DFT results

We ran PBEsol on HSE06 geometries on an oxygen divacancy in hexagonal lanthanum oxide (charge -3, spin 3/2, on the O site with 4 La at a mean 2.39 Å and the O site with 4 La at a mean 2.39 Å, about C2h symmetry, nucleus: O with 4 La at 2.35 to 2.45 Å, 4.59 Å from the atom with the most spin, mean of 2 alike) (remark: the ground state is unsure; the sign means little, as η is near 1) and found that its ¹⁷O quadrupolar coupling constant C_Q is -0.66 MHz.
We ran transition-state theory on RPBE//r2SCAN+rVV10 on the reaction Ga (adatom) + Ge (top layer) → Ga (top layer) + Ge (adatom) (an adatom's exchange into the top layer) on clean (001) surface of germanium with 2×1 periodicity (lateral cell area of 2.56 nm²) (remark: not checked against measurements) and found that its log10 of the rate constant in s⁻¹ at 300 °C is 6.4, its log10 of the rate constant in s⁻¹ at 400 °C is 7.4 and its log10 of the rate constant in s⁻¹ at 500 °C is 8.1.
We ran r2SCAN molecular dynamics on the recoil ejection of Si(CH3) from the surface of Si(111), with one CH3 on each top Si atom (whole Si(CH3) group kicked along the outward surface normal, 3 Si–Si bonds to the surface, group's Si atom 2.30 Å below the topmost atom, 1.15 nm² cell, 0 K) (remark: not checked against measurements) and found that its estimated final outward KE of escaped Si(CH3) following a recoil of 8.971 eV is 0.44 eV and its estimated final outward KE of escaped Si(CH3) following a recoil of 9.606 eV is 1.15 eV.
We ran r2SCAN on r2SCAN+rVV10 geometries on a Hf atom (bonded to 10 C and 2 Cl, and to 2 Mo of the surface) of intact adsorbed HfCp2Cl2 on bare Mo(110) surface (adsorbate coverage of 0.89 per nm²) (remark: at best metastable, as a reacted form is lower) and found that its Hf Bader charge (ground state) is 1.91 e, its Bader charge on core-ionised Hf, counting the hole's positive charge is 1.55 e and its gain in QTAIM electron population of the adsorbate due to the core hole (exaggerates the charge transfer) is 1.09.
When HfRhSn (P-62m) (relaxed using the r2SCAN functional) is calculated with GGA-PBEsol, the ballistic-limit conductance per cross-sectional area, current crossing the (0001) plane is 0.488 ×10¹⁵ S/m², the ballistic-limit conductance per cross-sectional area, current crossing the (10-10) plane is 0.0762 ×10¹⁵ S/m², the ballistic-limit conductance per cross-sectional area, current crossing the (11-20) plane is 0.0749 ×10¹⁵ S/m² and the ballistic-limit conductance per cross-sectional area, current crossing the (10-11) plane is 0.426 ×10¹⁵ S/m².
When the ligand transfer F* + AlCl(CH3)2 → Cl* + AlF(CH3)2, which hands Cl to a top Al atom (originally bonded to 3 O and 3 F) on fluorinated α-Al2O3(0001), with 15.3 F per nm² (1.37 nm² cell) is calculated with rev-vdW-DF2//r2SCAN+rVV10 (remark: not checked against measurements; a surface atom is also pulled from its site; the product has a lower form), the ΔE (separated reactants → separated products) is 2.26 eV and the ΔE_des of the gaseous product is 1.64 eV.
When the band of the rock of NH2 bonded to Hf and Si (one mode per cell) at the reacting site after the step N-HfCl3* + NH3 → N-HfCl2(NH2)* + HCl (earlier: HfCl4 binds at N-H and loses Cl as HCl) on β-Si3N4(0001) with 6.0 NH2 and 6.0 NH per nm² (1.5 nm² cell) is calculated with r2SCAN+rVV10 (remark: such values missed their lab check in r2SCAN+rVV10; the product may have lower forms; less sure, as it couples to atoms that were held), the harmonic frequency is 838 cm^-1.
We ran a collision-limit estimate on ωB97M(2)//PBE0-D3(BJ) on the gas-phase reaction Ba(hfac)2 → Ba(hfac) + hfac (hfac: hexafluoroacetylacetonato) (remark: not checked against measurements) and found that its maximum possible log10 k∞ at 200 °C, k∞ in s⁻¹ is -33.5, its maximum possible log10 k∞ at 300 °C, k∞ in s⁻¹ is -24.0 and its maximum possible log10 k∞ at 400 °C, k∞ in s⁻¹ is -17.3.
We ran PBEsol (partly with r2SCAN force constants) + T-matrix and Boltzmann transport on bismuth substituting for gallium in GaN (gallium nitride) (N_defect = 1E+20 cm-3, zero defect charge) (remark: the same calculation in r2SCAN missed its lab check) and found that its average phonon-defect relaxation rate 1/τ at 1 THz, mass mismatch only is 0.23 ns⁻¹, its average phonon-defect relaxation rate 1/τ at 1.5 THz, mass mismatch only is 1.5 ns⁻¹, its average phonon-defect relaxation rate 1/τ at 2 THz, mass mismatch only is 7.7 ns⁻¹, its average phonon-defect relaxation rate 1/τ at 3 THz, mass mismatch only is 160 ns⁻¹, its average phonon-defect relaxation rate 1/τ at 4 THz, mass mismatch only is 56 ns⁻¹ and its average phonon-defect relaxation rate 1/τ at 6 THz, mass mismatch only is 33 ns⁻¹.
We ran transition-state theory on HSE06-D3(BJ)//r2SCAN+rVV10 on the reaction MoOF4 → MoOF3* + F* at a full inhibitor layer of (dimethylamino)trimethylsilane (bound by SiMe3(NMe2) + H* → SiC3H9* + C2H7N; 2.8 per nm²), less one molecule per cell, on amorphous SiO2 with 4.1 OH/nm² (1.45 nm² periodic slab, gas held at 10 Pa) (remark: not checked against measurements; an unconfirmed saddle; one patch of a glass that a learned potential made; the product can fall back, so it assumes a further step that takes 1 s; the slab has a lower form; with estimated vibrations) and found that its log10 of the net rate per site in s⁻¹ at 250 °C, ignoring competing reactions is -6.6, its log10 of the net rate per site in s⁻¹ at 400 °C, ignoring competing reactions is -8.2 and its log10 of the net rate per site in s⁻¹ at 550 °C, ignoring competing reactions is -9.3.
We ran rev-vdW-DF2 on splitting of chemisorbed AlH3I into adsorbed AlH3 and an iodine adatom on Al-terminated Al3Ti(110) and found that its TS Al···I distance (bond cleavage) is 3.38 Å, its imaginary frequency of the transition state (magnitude, rigid slab) is 28 cm^-1, its q_ads(TS), net Bader charge is -1.80 e and its ZPE correction to the forward barrier is -0.03 eV.
When gaseous Rh(thd)⁻ (doublet, anion of: (2,2,6,6-tetramethyl-3,5-heptanedionato)rhodium) is calculated with ωB97X-D3(BJ) (remark: a ground state's spin is unsure), the net atomic charge of rhodium in the Hirshfeld scheme is -0.33 e, the Hirshfeld charge on the 2,2,6,6-tetramethyl-3,5-heptanedionato ligand is -0.67 e, the Hirshfeld spin density on Rh is 0.97 and the Hirshfeld spin population on the 2,2,6,6-tetramethyl-3,5-heptanedionato ligand is 0.04.